Calculated properties

Crystal & Space group & Functional & Result \\
\hline
Ba2In6Sn3 & P-62m & DFT-r2SCAN & reflectance (450 nm) 66 %; reflectance (550 nm) 63 %; reflectance (633 nm) 61 %; reflectance (650 nm) 62 % \\
MgRh3Zn2 & P4/mmm & DFT-r2SCAN & width of hyperbolic range 0.00 eV; mean interband ε2 from 800 to 2500 nm 19 \\
Y12Ru6Sn & Im-3 & DFT-r2SCAN & net spin moment (with spin-orbit coupling) 2.10 μB per formula unit \\
Ba2SrCaSb2O & Immm & r2SCAN+rVV10 & mean Bader basin volume (Ba) 30.2 Å³; mean Bader basin volume (Sr) 18.6 Å³; mean Bader basin volume (Ca) 14.6 Å³; mean Bader basin volume (Sb) 54.3 Å³; mean Bader basin volume (O) 17.6 Å³ \\